DFT results

1. GaFe$_2$LaCa$_2$O$_8$ (Pm, no. 6): r2SCAN+U magnetic moment 0.00 μB/atom
2. RuY$_7$I$_{12}$ (R$\bar{3}$, no. 148): r2SCAN+rVV10 magnetic moment 0.05 μB/atom
3. UAg$_3$I$_2$Br$_6$ (C2/m, no. 12): r2SCAN+U magnetic moment 0.00 μB/atom
4. PuLiCsO$_3$ (P2$_1$/m, no. 11): r2SCAN+U magnetic moment 0.67 μB/atom
5. Nb$_2$O$_9$P$_2$ (Cmce, no. 64): r2SCAN magnetic moment 0.00 μB/atom
6. Co$_4$Ti$_2$HfAs$_4$ (Pm, no. 6): r2SCAN magnetic moment 0.00 μB/atom
7. MnKTe$_2$ (I$\bar{4}$m2, no. 119): r2SCAN+rVV10 magnetic moment 1.00 μB/atom
8. CrCaLi$_3$N$_3$ (R$\bar{3}$, no. 148): r2SCAN magnetic moment 0.00 μB/atom
9. ULaBa$_2$O$_6$ (R$\bar{3}$, no. 148): r2SCAN+U magnetic moment 0.00 μB/atom
10. Hf2Sb (I4/mmm): r2SCAN magnetic moment 0.00 μB/atom
11. SnAlLa$_2$ (Amm2, no. 38): r2SCAN magnetic moment 0.26 μB/atom
12. manganese phosphorus trisulfide (R$\bar{3}$, no. 148): r2SCAN+rVV10 magnetic moment 0.00 μB/atom
13. InMnYTe$_3$ (Pnma, no. 62): r2SCAN+rVV10 magnetic moment 0.00 μB/atom
14. LaEu2Rh (Cmcm): r2SCAN magnetic moment 0.00 μB/atom
15. PtV$_2$TaN (P4/mmm, no. 123): r2SCAN magnetic moment 0.00 μB/atom
16. Y$_5$La$_4$ (I4/mmm, no. 139): r2SCAN magnetic moment 0.22 μB/atom